Crystal, Method, Result
"substitutional antimony impurity at the amorphous-Mo₀.₃₃Si₀.₆₇-on-Si contact (sample 1, atomic plane 1, Si site 2, first shell of 2 Mo and 3 Si)", r2SCAN, volume change on adding the dopant 11.1 Å^3; residual energy following removal of the dopant impurity 0.0012 eV; absolute residual volume change after dopant removal 0.51 Å^3
"a-Ti₀.₃₃Si₀.₆₇/Si interface model 4 with B_Si in plane 3 (site 4, 4 Si in the first shell)", "r2SCAN (our DFT code, unrelaxed)", segregation energy relative to the bulk -0.09 eV; shift in the Schottky barrier for electrons 0.740 eV
"Ga_Si at the a-Ti₀.₅₀(Si,Ge)0.50/Si₀.₅Ge₀.₅ contact (sample 2, plane 2, site 2, neighbors: 1 Ti, 2 Ge, 2 Si)", "r2SCAN (our DFT code, unrelaxed)", segregation energy relative to the bulk -0.68 eV; shift in the Schottky barrier for electrons 0.232 eV
"a-Ti₀.₅₀Si₀.₅₀/Si contact with Si-site As in the film (wide sample #9, site #1, neighbors 2 × Ti, 2 × Si)", HSE06 + spin-orbit coupling, segregation energy relative to the bulk -1.04 eV; shift in the Schottky barrier for electrons -0.049 eV
Mo Σ17(530) grain boundary, "r2SCAN (VASP, on a learned potential's structure, cutoff ev: 450, mesh ang: 45, semicore: True)", grain boundary energy 2.08 J/m²
"C at film void site 3 (neighbors Ti ×3, Ge ×3, Si ×1) in a-Ti₀.₅₀(Si,Ge)0.50/Si₀.₅Ge₀.₅ contact stack sample #3", r2SCAN, volume change on adding the dopant 3.72 Å^3; residual energy following removal of the dopant impurity 0.0014 eV; absolute residual volume change after dopant removal 0.035 Å^3
"oxygen jump along the NH-Ge-CH₂ linkage in model B of amorphous SiO₂ strained by -2.1% (germanium in place of Si⁴⁺, NH and CH₂ each in place of oxygen, around site 1, Si-O-Si bond angles of 117° and 130°)", "r2SCAN (VASP, relaxed, arrangements: 3, force limit: 0.015, test path: True)", diffusion barrier 2.42 eV
the insertion of GeHF into H3Si-OH, CCSD(T) at the basis limit, barrier to insertion 54.12 kJ/mol; overall reaction energy -64.67 kJ/mol
"Sn-doped a-Ni₀.₅₀(Si,Ge)0.50/Si₀.₅Ge₀.₅ contact (sample 2, dopant on Ge site 4 in plane 3, next to 4 Si)", HSE06 + spin-orbit coupling, segregation energy relative to the bulk -0.1 eV; shift in the Schottky barrier for electrons 0.006 eV
"substitutional arsenic dopant at the a-Ti₀.₅₀(Si,Ge)0.50-on-Si₀.₅Ge₀.₅ contact (wide sample 10, atomic layer 3, Si site 2, neighbouring atoms: 2 Ge and 2 Si)", HSE06 + spin-orbit coupling, segregation energy relative to the bulk -0.79 eV; shift in the Schottky barrier for electrons -0.346 eV
O/Cu(111) (ε = +0.5%), "HSE06 (VASP, free layers: 2, k points: 12, layers: 4)", O adsorption energy at 1/4 ML coverage -1.12 eV; adsorption energy E_ads of the O added between 1/4 and 1/2 ML 0.29 eV; Φ(1/4 ML) − Φ(clean) 1.28 eV
a Σ9(221) grain boundary in Cu with S for its roomy atom, r2SCAN, per-defect segregation energy -0.42 eV; excess volume ΔV/A 1.00 Å
"Al substituting for Si in plane 5 (site 3, 4 Si neighbors) at the a-Ti₀.₅₀Si₀.₅₀/Si interface, wide sample 3", HSE06 + spin-orbit coupling, segregation energy relative to the bulk -0.93 eV; shift in the Schottky barrier for electrons 0.440 eV
oxygen adsorbed on a single atomic layer of aluminum on tantalum (110), "PET-MAD (a learned potential, free layers: 4, layers: 8)", O adsorption energy at 1/4 ML coverage -5.53 eV; adsorption energy E_ads of the O added between 1/4 and 1/2 ML -5.47 eV; adsorption energy E_ads of the O added between 1/2 and 1 ML -5.98 eV; perpendicular O vibrational frequency at 1/4 ML 333 cm⁻¹
"Al for Si in plane 2 (site 4, with 2 Co and 3 Si as neighbours) at a contact of amorphous Co0.50Si0.50 on Si, sample 1", HSE06 + spin-orbit coupling, segregation energy relative to the bulk -1.45 eV; shift in the Schottky barrier for electrons 0.000 eV
"P_Si in the film at the a-Y₀.₃₃Si₀.₆₇/Si interface (sample 4, site 3, neighbors: 3 Y, 3 Si)", r2SCAN, volume change on adding the dopant 2.53 Å^3; residual energy following removal of the dopant impurity 0.00068 eV; absolute residual volume change after dopant removal 0.29 Å^3
"interstitial Se in the amorphous film of an a-Hf₀.₅₀Si₀.₅₀/Si contact (site 3, 2 Hf and 5 Si neighbors, sample 4)", HSE06 + spin-orbit coupling, segregation energy relative to the bulk -0.68 eV; shift in the Schottky barrier for electrons -0.045 eV
"substitutional phosphorus impurity at the amorphous-Co₀.₅₀Si₀.₅₀-on-Si contact (sample 1, atomic plane 1, Si site 1, first shell of 3 Co and 2 Si)", HSE06 + spin-orbit coupling, segregation energy relative to the bulk -1.06 eV; shift in the Schottky barrier for electrons -0.100 eV
O–Si(IV)–O hop of antimony around site 60 (∠Si–O–Si = 131° and 129°) in model C of amorphous SiO₂, "HSE06 (VASP, on relaxed structures, arrangements: 3, test path: True)", diffusion barrier 1.86 eV
"P for Si in plane 1 (site 1, with 3 Ge and 1 Si as neighbours) at a contact of amorphous Ti0.50(Si,Ge)0.50 on Si0.5Ge0.5, sample 15", "r2SCAN (our DFT code, unrelaxed)", segregation energy relative to the bulk -0.69 eV; shift in the Schottky barrier for electrons -0.540 eV
Σ = 3 (112) boundary in molybdenum with one S_Mo per 2× cell at the site of large free volume, "r2SCAN (VASP, on a learned potential's structure, cutoff ev: 450, mesh ang: 32, semicore: True)", per-defect segregation energy -0.91 eV; grain boundary energy 0.0300 J/m²
a Σ5(210) grain boundary in Ir with P in hole 1, "r2SCAN (CP2K, on a learned potential's structure, mesh ang: 28, transmission mesh ang: 130)", resistance-area product 0.636 fΩ m²
"N hopping along Si¹⁺-Si¹⁺-O at a Si(111)/SiO2 interface, model B (entry 25: Si-Si 2.36 Å, Si-O-Si 134°)", "HSE06 (VASP, on a learned potential's structure)", diffusion barrier 5.75 eV
"substitutional phosphorus impurity at the amorphous-Ti₀.₅₀Si₀.₅₀-on-Si contact (sample 26, atomic plane 2, Si site 2, first shell of 1 Ti and 4 Si)", "HSE06 (VASP, unrelaxed)", segregation energy relative to the bulk -0.31 eV; shift in the Schottky barrier for electrons -0.201 eV